First-principles data

MgZrGa₂ (P4/mmm, no. 123), neutral Mg on the Ga site, 32-atom supercell
functional: r²SCAN
mean outward shift of the defect site's first shell of neighbours: 0.016 Å
largest shift of a host atom: 0.073 Å

Sr₂PdCuAs₂ (P6̄m2, no. 187), neutral Pd on the Cu site, 24-atom supercell
functional: r²SCAN
mean outward shift of the defect site's first shell of neighbours: 0.068 Å
largest shift of a host atom: 0.068 Å

Ir4Co (C2/m), neutral Co-on-Ir antisite, 30-atom cell
functional: r²SCAN
mean outward shift of the defect site's first shell of neighbours: -0.021 Å
largest shift of a host atom: 0.044 Å

zirconium carbosulfide MAX phase (P6₃/mmc, no. 194), neutral Zr vacancy, 32-atom supercell
functional: r²SCAN
mean outward shift of the defect site's first shell of neighbours: 0.124 Å
largest shift of a host atom: 0.124 Å

TiPd₅Sb (P4/mmm, no. 123), neutral Pd vacancy (10-fold site), 28-atom supercell
functional: r²SCAN
mean outward shift of the defect site's first shell of neighbours: -0.042 Å
largest shift of a host atom: 0.104 Å

Hf6PtBi (Pm-3), neutral Bi-on-Hf antisite, 32-atom cell
functional: r²SCAN
mean outward shift of the defect site's first shell of neighbours: 0.061 Å
largest shift of a host atom: 0.163 Å

In₇GaP₇As (Pm, no. 6), neutral In vacancy (site 4 of 7), 32-atom supercell
functional: r²SCAN
mean outward shift of the defect site's first shell of neighbours: -0.087 Å
largest shift of a host atom: 0.401 Å

ZrP₂O₆F₂ (P3̄, no. 147), neutral F vacancy, 33-atom supercell
functional: r2SCAN+D3(BJ)
mean outward shift of the defect site's first shell of neighbours: -0.050 Å
largest shift of a host atom: 0.050 Å